HSE06 on r²SCAN geometries predicts that an O atom (bonded to 2 In and 1 Ga at 1.83 to 2.10 Å) in InGaZnO4 (amorphous) (no defects, quench #6) (remark: such values missed their lab check; a learned potential made the glass) has a ¹⁷O quadrupolar coupling constant C_Q of 4.25 MHz.
transition-state theory on rev-vdW-DF2//r²SCAN+rVV10 gives the reaction SiH2Cl2(g) → SiHCl2* + H* (dissociative adsorption) at the two atoms of one dimer (bare Si and bare Si) on adsorbate-free Si(001)-(2×1) strained biaxially by −1.5% in the surface plane (2.29 nm² supercell) (remark: r2SCAN+rVV10 missed its lab check on barriers) a common logarithm of the rate constant in s⁻¹ for the adsorbed reactant to cross the barrier at 800 °C of 10.3 and a common logarithm of the rate constant in s⁻¹ for the adsorbed reactant to cross the barrier at 1000 °C of 10.5.
HISS + one-dimensional multiphonon theory with HSE06 coupling predicts that interstitial N in β-Si3N4 (space group P63/m) (net spin 1 μB at charge +2 and 0 μB at charge +1) (remark: such values missed their lab check badly, and real capture can be far faster) has a hole trapping cross-section at 300 K, direct multiphonon mechanism, trap charge +1 before capture of 7.3e-23 cm².
detailed balance with unit sticking on r²SCAN+rVV10//rev-vdW-DF2 predicts that SiHF3 adspecies on the Si termination of C54 TiSi2(111) (remark: the same calculation in rev-vdW-DF2 missed its lab check on binding energies; a pose with a barely broken bond is lower; some starts fell apart, so it may be short-lived) has a log10(k_des/s⁻¹) at 200 °C of 13.4, a log10(k_des/s⁻¹) at 300 °C of 13.6 and a log10(k_des/s⁻¹) at 400 °C of 13.7.